Q: What does PET-OMAD-S (machine-learned potential) give for YScAl2N4 (space group R-3m)?
A: The mean atomic volume is 10.5 A^3/atom.